Compound	Symmetry	Case	Functional	Ionization potential [eV]
CsSrBr3	Pnma	(100) surface, 8.4 Å film	DFT-PBEsol	6.56